Simulation summary

single bromine atom on a pristine suspended single-layer 1H-MoS₂ membrane, where it lands; r2SCAN+rVV10; harmonic wavenumber of the guest with the sheet held still (highest mode) 102 cm-1
one B atom on suspended single-layer 1H-MoS₂ with one upper-face S replaced by O, where it lands from above; r2SCAN+rVV10 (remark: within the noise); harmonic wavenumber of the guest with the sheet held still (2nd highest mode) 86 cm-1; harmonic wavenumber of the guest with the sheet held still (3rd highest mode) 74 cm-1
one P atom on free-standing monolayer h-BN with a four-atom hole (one N and its three neighbours) whose 6 rim atoms are replaced by O, at the transition state for passing through; r2SCAN+rVV10; harmonic wavenumber of the guest with the sheet held still (highest mode) 224 cm-1; harmonic wavenumber of the guest with the sheet held still (2nd highest mode) 206 cm-1; harmonic wavenumber of the guest with the sheet held still (3rd highest mode, negative if imaginary) -110 cm-1
one HF molecule on freestanding h-BN monolayer with a 13-atom hole formed by removing the three rings about one B, its 9 dangling-bond rim atoms each capped by one H, at the transition state for passing through; r2SCAN+rVV10; harmonic wavenumber of the guest with the sheet held still (highest mode) 3742 cm-1; harmonic wavenumber of the guest with the sheet held still (2nd highest mode) 618 cm-1; harmonic wavenumber of the guest with the sheet held still (3rd highest mode) 277 cm-1; harmonic wavenumber of the guest with the sheet held still (4th highest mode) 103 cm-1